{"formula": "In2AlAs3", "sg": "P-3m1", "case": "(10-10) surface, 13.6 Å film", "xc": "LDA", "work function [eV]": 4.54}
{"formula": "rhombohedral Bi2 Hg1 Sn1", "sg": "R3̄m", "case": "(112̄0) face, 8.8 Å thick film", "xc": "HSE06", "near-Fermi-level density of states (DOS, window half-width ≈ 0.2 eV) [states/eV per atom]": 0.512}
{"formula": "GaAl5N5P", "sg": "R3", "case": "Ge substituting for Al (site 1 of 3), 1 in 10", "xc": "DD-RSH-CAM", "calculated largest energy gap near the Fermi level [eV]": 1.718, "calculated HOMO-LUMO gap [eV]": 0.455, "total spin moment per cell [Bohr magnetons]": 1, "largest local spin magnetic moment μ_spin [Bohr magnetons]": 0.217}
{"formula": "orthorhombic CZSiS (Cu₂ZnSiS₄)", "sg": "Pmn2₁", "case": "substitutional indium on the zinc site (InZn), substituted fraction x = 1/4", "xc": "PET-OMat-S (machine-learned potential)", "substitution energy E_sub [eV]": 1.29}